First-principles data

PBE0-D3(BJ) predicts that gaseous PH2(NH2) has a shortest P-H distance, centre to ligand of 1.419 Å, a d_max(P-H), center to ligand of 1.429 Å, a d(P-N), centre to ligand of 1.703 Å, a central P atomic charge from intrinsic atomic orbitals of 0.36 e and a Bader charge of the central P atom of 1.76 e.

transition-state theory on r²SCAN+rVV10 gives the etch step (*Ge)GeHCl2 + HF(g) → *GeH + GeHCl2F(g) (HF breaking the last Ge-Ge back bond) on H-covered Ge(111) with one adatom bound to each topmost Ge (1.25 nm² surface cell) (remark: this method missed its lab check on barriers) a log10 of the forward rate per vacant site (s⁻¹) from the gas at a reactant partial pressure of 1 Torr and 25 °C of -24.6, a log10 of the forward rate per vacant site (s⁻¹) from the gas at a reactant partial pressure of 1 Torr and 250 °C of -12.9, a log10 of the forward rate per vacant site (s⁻¹) from the gas at a reactant partial pressure of 1 Torr and 600 °C of -6.5, a log10 of the rate constant in s⁻¹ for reaction from the adsorbed state at 25 °C of -20.0, a log10 of the rate constant in s⁻¹ for reaction from the adsorbed state at 250 °C of -6.5 and a log10 of the rate constant in s⁻¹ for reaction from the adsorbed state at 600 °C of 0.8.

r²SCAN predicts that a Zn atom (bonded to 4 O and 1 H; to 5 O without the defect; 2.11 Å from the defect) at an O vacancy holding two H (charge 0; as two H on metals; the missing O was bonded to 1 Ga and 3 Zn; nearest metals Ga at 1.8 Å, Zn at 2.0 Å, Zn at 2.2 Å, Zn at 2.2 Å and Ga at 3.0 Å) in amorphous 1:3:2 indium-gallium-zinc oxide (remark: such values missed their lab check; a learned potential made the glass) has a ⁶⁷Zn C_Q of -32.9 MHz and an EFG asymmetry parameter η of 0.78.

PBEsol gives wurtzite AlN doped with 16.7% Gd on the cation sites ((0001) epitaxial film, biaxial strain of +2%, alloy modelled by one Al40Gd8N48 SQS, spatially uniform P reversal passing through hexagonal BN-like layers) a spontaneous polarization Ps (half the switched charge along c) of 109.7 μC/cm2.

RPBE + dilute-defect thermodynamics predicts that Al vacancy in Al3Zr in Pm-3m (remark: the same calculation in r2SCAN missed its lab check on diffusion in compounds) has an Arrhenius formation energy at 300 °C at exact stoichiometry of 0.54 eV, an effective formation energy at 300 °C with 0.2 at.% excess Al of 0.74 eV and an effective formation energy at 300 °C with 0.2 at.% excess Zr of 0.35 eV.

HSE06 gives carbon substituting for silicon with added hydrogen close to the interface of SiO2 with the (0001) and (000-1) faces of 4H-SiC (4H-SiC(0001) Si-face/SiO2, interface no. 1, 5.8 Å on the semiconductor side) (remark: one site in one model; the passivant doesn't stay bonded at the defect; not checked against measurements) a passivation energy (negative if exothermic) relative to molecular H2, for EF at the 4H-SiC mid-gap of 0.38 eV.

ωB97M-V//ωB97X-D3(BJ) gives the gas-phase dissociative electron attachment e⁻ + Zr(OiPr)3 → Zr(OiPr)2 + OiPr⁻ (remark: not checked against measurements; a ground state's spin is unsure; spin-contaminated) a minimum energy thermochemically required for the reaction at 0 K of 3.46 eV.

DLPNO-CCSD(T)/CBS//B3LYP-D4 plus ωB97M-V/SMD solvation with no outer waters gives the aqueous half-reaction [Sn(H2PO4)(OH)3(H2O)2] + 2 H⁺ + 2 e⁻ ⇌ [Sn(HPO4)(H2O)3] + 2 H2O (ligand, in any protonation state: phosphate) (remark: the same calculation in ωB97M-V/SMD missed its lab check; the method's mean absolute error on like measurements is 0.29 V) a standard reduction potential E° versus the standard hydrogen electrode of 0.28 V.

r²SCAN predicts that the V(As) defect in cubic BAs in No. 216 (ground-state structure at each charge state q) (remark: the same atoms are lower as another defect; the spin is unsure; not checked against measurements) has a lowest of the three principal elastic dipole components, charge -1, Fermi level pinned to the VBM (positive = lattice dilation) of -5.1 eV, a P2 (principal elastic dipole components ordered P1 ≤ P2 ≤ P3, positive = expansive), q = -1, EF = E_VBM of -0.8 eV and an elastic dipole tensor, max. principal value (q = -1, EF at VBM, > 0 for expansion) of -0.8 eV.

transition-state theory on optB88-vdW//r²SCAN+rVV10 predicts that the reaction [C5HF6O2]* + Hf(NMe2)4 → NMe2* + [C5HF6O2]Hf(NMe2)3 (Hf(NMe2)4 = tetrakis(dimethylamido)hafnium) at a full inhibitor layer of hexafluoroacetylacetone (enol) (bound by Hhfac + NH2* → C5HO2F6* + NH3; 1.7 per nm²) on amorphous Si3N4 with 4.3×10¹⁴ cm⁻² NH2 and 4.3×10¹⁴ cm⁻² NH (in-plane cell area 1.16 nm², pressure of the gas 10 Pa) (remark: not checked against measurements; its edge-sharing tetrahedra may be unusually reactive; one patch of a glass that a learned potential made; the slab has a lower form; with estimated vibrations) has a log10(r_net / s⁻¹) per site at 150 °C, competing reactions neglected of -20.7, a log10(r_net / s⁻¹) per site at 250 °C, competing reactions neglected of -18.1 and a log10(r_net / s⁻¹) per site at 350 °C, competing reactions neglected of -16.2.

r²SCAN+rVV10 gives Mo(CO)6 adsorbed on a full inhibitor layer of trichloro(propyl)silane (bound by Si(nPr)Cl3 + H* → SiC3H7Cl2* + HCl; 2.7 per nm²), less one molecule per cell, on a-Al2O3 with an OH site density of 7.2 sites/nm² (1.11 nm² supercell) (remark: one patch of a glass that a learned potential made; the slab has a lower form) a closest O···H contact, O of the molecule to H of the surface of 2.23 Å, a precursor Mo height relative to the top of the undisturbed layer (highest heavy atom) of -1.8 Å and a Bader net charge of the adsorbate of -0.04 e.

LAK on r²SCAN geometries predicts that a Ga atom (bonded to 4 O and 1 H; to 5 O without the defect; 1.89 Å from the defect) at an O vacancy holding one H (charge -1; as H on metal; the missing O was bonded to 3 Ga; nearest metals Ga at 1.6 Å, In at 1.8 Å, Ga at 2.1 Å, Ga at 3.1 Å and Ga at 3.4 Å) in amorphous In-Ga-O with In:Ga = 1:5 (remark: such values missed their lab check; a learned potential made the glass; metals trap two of the electrons, and in HSE06 such forms are almost never as stable as charge +1) has a ⁷¹Ga quadrupolar coupling constant C_Q of -27.5 MHz.